At the DFT-r2SCAN level, the S_i defect in Hf3MoC4 in R-3m shows a change of the cell's net moment with one S atom added of 0.00 μB.

According to DFT-r2SCAN, the S_i defect in ScHf3N4 in Pm-3m has a change of the cell's net moment with one S atom added of 0.00 μB.

At the r²SCAN+U level, the S_i defect in CaNiVO(PO4)2 in Pnma shows a change of the cell's net moment with one S atom added of 0.00 μB.

At the DFT-r2SCAN level, the S_i defect in Sc3ZrN3 in I-43m shows a change of the cell's net moment with one S atom added of 0.00 μB.

According to DFT-r2SCAN, the S_i defect in Hf3GaC in Cmcm has a change of the cell's net moment with one S atom added of 0.00 μB.

At the DFT-r2SCAN level, the S_i defect in Sc4HfN5 in Immm shows a change of the cell's net moment with one S atom added of 0.00 μB.